Calculated properties

Compound	Space group	Functional	G_VRH [GPa]	Young's modulus E in the Hill approximation [GPa]	C11 [GPa]	C12 [GPa]	C13 [GPa]	C33 [GPa]
CsLiS	P63/mmc	PET-OMAD-S+D3(BJ) (machine-learned potential)	18.65	45.69	51.47	9.62	18.91	52.78